| Crystal | Space group | System | Method | Remark | Result |
|---|---|---|---|---|---|
| TaNbCN | No. 156 | - | GGA-PBEsol | - | lattice constant a 3.101 Å; lattice constant c 10.53 Å |
| Ga2Al2GeO8 | No. 12 | - | GGA-PBEsol | - | bulk modulus 168 GPa |
| Mo2Co2NiSi4 | P3m1 | - | PET-OMat-S (machine-learned potential) | - | elastic constant C44 35.76 GPa |
| L12-ordered PtFe3(111) surface | - | 8.6 Å slab | GGA-PBE | doubtful | density of states within about 0.2 eV of the Fermi level 1.214 states/eV per atom |